With rVV10, we obtain for V2Sn3Se10 [P-3m1] (at 2 GPa) an electronic DOS in a window of about ±0.4 eV centered on the Fermi energy of 0.474 states/eV per atom, an electron spin polarization in an energy window around E<sub>F</sub> of 66.44 % and a highest spin magnetic moment among all atomic sites of 1.431 μB.
With r2SCAN, we obtain for Sn<sub>3</sub>Ge<sub>5</sub> [R3m] an electronic DOS in a window of about ±0.2 eV centered on the Fermi energy of 0.089 states/eV per atom.
Calculations on KLiZnO<sub>2</sub> [C2/m] (uniaxial strain ∥ [001]: +2.4%) with PBEsol yield a V/N of 12.8 Å^3/atom.
With PBEsol, we obtain for LiScHfCoCu2Al3 [Pm] an elastic Debye temperature θ<sub>D</sub> of 359.7 K.
With PBEsol, we obtain for SrHgIn<sub>3</sub> [I4mm] a V/N of 27.2 Å^3/atom.
Calculations on Mn<sub>2</sub>Fe<sub>5</sub>Co [P3m1] with SevenNet-l3i5 (machine-learned potential) yield a formation energy per atom of -0.01 eV/atom.
Calculations on AuSn<sub>2</sub>Sb<sub>3</sub> [Cm] with MACE-MPA-0 (machine-learned potential) yield a V/N of 34.3 Å^3/atom.
Calculations on Cu<sub>2</sub>NiAl<sub>3</sub> [P4/mmm] with PET-OMat-S (machine-learned potential) yield a lowest q = 0 optical phonon frequency ν<sub>opt</sub> (minus sign if imaginary) of 117.7 1/cm.